HSE06 ΔSCF on r²SCAN+rVV10 geometries gives an F atom (bonded to Xe) of intact adsorbed XeF2 on hydroxylated m-HfO₂(1̄11) with terminal and bridging OH coverages of 2.3 and 2.3 nm⁻² (coverage 0.76 × 10¹⁴ cm⁻²) (remark: its lab check passed, but had no case like this; at best metastable, as a reacted form is lower; less sure, as electrons probably drifted into a level that the hole pulls down) a F 1s core-electron binding energy (CEBE) from the adsorbate-free substrate's vacuum level on a scale anchored to one measured line of 690.42 eV.
r²SCAN ΔSCF on r²SCAN+rVV10 geometries predicts that an F atom (bonded to Si of the surface; one of 2 alike) of reacted ClF3 (split into ClFO (with O from the slab, with no bond to the surface) and 2 × F (on Si)) on dried amorphous SiO2, with strained, exposed Si and 1.4 free OH per nm² (coverage 0.69 per nm²) (remark: its lab check passed, but had no case like this; one small patch, and a learned potential made the glass; the surface is metastable, as it has a lower form; other products may be lower) has a F 1s core-electron binding energy (CEBE) from the adsorbate-free substrate's vacuum level on a scale anchored to one measured line of 692.47 eV.